SiO₂(101) (α-cristobalite, OSiMe3: 2.4 nm⁻², OH: 2.4 nm⁻²), N atom (in a molecule with no bond to the surface; bonded to 2 C and Mo; one of 2 alike) of intact adsorbed Mo(NtBu)2(NMe2)2, at a coverage of 0.61/nm²; HSE06 ΔSCF on r2SCAN+rVV10 geometries (remark: not checked against measurements; one of several forms of this termination); N 1s chemical shift of binding energy relative to N bonded to 2 C and Mo in free-molecule Mo(NtBu)2(NMe2)2: -0.84 eV